{"formula": "a free-standing (011) film of 8 cation layers cut from monoclinic (P21/c) HfO2", "case": "with 1 HF taken up on each face per 37 Å² cell", "xc": "r2SCAN+rVV10", "remark": "not checked against measurements; sensitive to the arrangement of H; the k-mesh can miss a band edge", "EA (bulk band edge, mean of both faces) [eV]": 3.07}
{"formula": "substrate-free Hf0.5Zr0.5O2 film with a thickness of 7 cation layers, cut parallel to the (101) plane of the polar Pca21 crystal", "case": "P ∥ c, alternating Hf/Zr planes, unpassivated", "xc": "HSE06 on r2SCAN+rVV10 geometries", "remark": "not checked against measurements; the k-mesh can miss a band edge", "bulk-referenced electron affinity (positive polarization face) [eV]": 0.67, "Eea relative to the bulk conduction-band edge (negatively polarised face) [eV]": 2.71}
{"formula": "a free-standing (112) film of 8 cation layers cut from tetragonal (P42/nmc) ZrO2", "case": "indexed on a 3.6 × 3.6 × 5.2 Å cell, with 3 NH3 taken up on each face per 37 Å² cell", "xc": "one-shot HSE06 on r2SCAN+rVV10 orbitals and geometries", "remark": "not checked against measurements; it may have no barrier to the lower form; some molecules are loosely bound and turn easily; sensitive to the arrangement of H; only metastable; the k-mesh can miss a band edge", "EA (bulk band edge, mean of both faces) [eV]": 0.43}